With r²SCAN, we obtain for tetragonal Sc2TiZnO (P4/mmm) an electric field gradient (EFG) Vzz at oxygen nuclei of 0.56 ×10²¹ V/m², a η of the EFG at O of 0.00, an absolute value of the nuclear quadrupole coupling constant of oxygen of 0.346 MHz and a highest pure quadrupole resonance frequency of oxygen of 0.104 MHz.
With r²SCAN, we obtain for La2AlSn2 (C2/m) an electric field gradient (EFG) Vzz at aluminum nuclei of -0.90 ×10²¹ V/m², a η of the EFG at Al of 0.37, an absolute value of the nuclear quadrupole coupling constant of aluminum of 3.18 MHz and a highest pure quadrupole resonance frequency of aluminum of 0.930 MHz.